[PET-OMat-S (machine-learned potential)] TaVMoRu (P4mm), W replacing Mo, site fraction 1/8: substitution energy = 0.17 eV
[optB86b-vdW] Na2AcBiSe4 (P2/m), Ba replacing Ac, site fraction 1/4 (remark: doubtful: it includes the strain energy of another functional's geometry): substitution energy = 1.96 eV
[HSE] Ba2Cd (I4/mmm), In replacing Cd, site fraction 1/9: substitution energy = -0.41 eV
[PET-OMAD-S (machine-learned potential)] 4Hb-TaSe2 (P63/mmc), Ge replacing Se (site 1 of 2), site fraction 1/24 (remark: doubtful: it includes the strain energy of another functional's geometry): substitution energy = 2.06 eV
[GGA-PBEsol] Sr6RhGa2 (P31m), In replacing Ga, site fraction 1/6: substitution energy = -0.22 eV
[HSE] rhombohedral As2Te3, Cr replacing Te (3-fold site), site fraction 1/21 (remark: doubtful: it includes the strain energy of another functional's geometry): substitution energy = 0.40 eV
[HSE06+D3(BJ)] Ti2Sn3Se10 (P-1), I replacing Se (site 2 of 5), site fraction 1/20 (remark: doubtful: it includes the strain energy of another functional's geometry): substitution energy = -0.72 eV
[r²SCAN] Cu2FeSiSe4 (Fmm2), Ga replacing Si, site fraction 1/4: substitution energy = -0.38 eV
[GGA-PBEsol] HfCr6P4 (P-6m2), Sb replacing P (6-fold site), site fraction 1/12 (remark: doubtful: the cells may be in different spin or electronic states, so their differences needn't come from the stated change): substitution energy = 2.49 eV
[r²SCAN+D3(BJ)] TaTe2Br2 (C2/m), Sb replacing Te (4-fold site), site fraction 1/16: substitution energy = 0.56 eV
[GGA-PBEsol] La2Cu2O5 (Pbam), As replacing Cu, site fraction 1/8: substitution energy = -0.59 eV
[vdW-DF3-opt1] Sc5AlN6 (P-3m1), Y replacing Sc (site 3 of 3), site fraction 1/20 (remark: doubtful: it includes the strain energy of another functional's geometry): substitution energy = 1.19 eV
[r²SCAN+SOC] Ca2Pt3PdSi4 (C222), Sb substituting for Si (site 2 of 3), 1 in 12 (remark: doubtful: it includes the strain energy of another functional's geometry): substitution energy = 1.16 eV
[optB88-vdW] hR24-WB3, P replacing B, site fraction 1/24 (remark: doubtful: it includes the strain energy of another functional's geometry): substitution energy = 2.67 eV
[GGA-PBEsol] Ba2CdSe3 (Pnma), Bi replacing Cd, site fraction 1/8 (remark: doubtful): substitution energy = 2.11 eV
[GGA-PBEsol] FePd2O6, Pt replacing Pd in a sheet, site fraction 1/8 (remark: doubtful): substitution energy = -0.31 eV